Calculations on a surface Cu atom (bonded to 12 Cu; 1.7 Å below the surface's top heavy atom; one of 16 alike) of clean Cu(100) surface with r2SCAN ΔSCF on r2SCAN+rVV10 geometries yield a Cu 2p3/2 binding energy (referenced to the Fermi level, calibrated to one measured line) of 932.76 eV, a ΔEB(Cu 2p3/2) relative to the substrate line of -0.04 eV, an initial-state Cu 2p3/2 chemical shift referenced to the substrate signal of -0.04 eV and a Cu 2p3/2 core-level shift from the substrate line (final-state part only) of 0.00 eV.